First-principles data

Task: estimate the DFT-HSE06 result for Cd substituting for In (14-fold site) in ZrTiPd2Cu2In2 [P-4m2] (1 in 8).
Answer: density of states N(E) averaged over approximately E_F ± 0.4 eV 0.389 states/eV per atom

Task: estimate the DD-RSH-CAM result for Al3In2PSb4 [Imm2].
Answer: computed largest gap near E_F 0.914 eV and computed E_gap (HOMO-LUMO) 0.914 eV